Crystal; Symmetry; Theory; Result
monoclinic NaTl₂CeBr₆; P2₁/c; r²SCAN+U; "electrons per atom (filled shells, Tl 6s) 2.0; band centre from the valence band top (filled shells, Tl 6s) -4.12 eV; electrons per atom (filled shells, Tl 6p) 0.7; electrons per atom (filled shells, Ce 5d) 1.6; electrons per atom (filled shells, Ce 4f) 1.2; band centre from the valence band top (filled shells, Ce 4f) -0.13 eV"
rhombohedral Ni₃Se₄; R3̄m; r²SCAN+rVV10; "electrons per atom (filled shells, Ni 3d) 8.7; band centre from the Fermi level (filled shells, Ni 3d) -2.35 eV; electrons per atom (filled shells, Se 4p) 4.4; band centre from the Fermi level (filled shells, Se 4p) -3.78 eV"
monoclinic C₈H₁₂Br₂O₄; P2₁/c; r²SCAN+rVV10; "electrons per atom (filled shells, Br 4p) 5.1; band centre from the valence band top (filled shells, Br 4p) -1.08 eV"
hexagonal Y₁₀Ga₃As₃; P6̄2m; r²SCAN; "electrons per atom (filled shells, Y 4d) 2.0; band centre from the Fermi level (filled shells, Y 4d) -1.79 eV; electrons per atom (filled shells, Ga 4s) 1.2; band centre from the Fermi level (filled shells, Ga 4s) -6.11 eV; electrons per atom (filled shells, Ga 4p) 2.6; band centre from the Fermi level (filled shells, Ga 4p) -1.36 eV"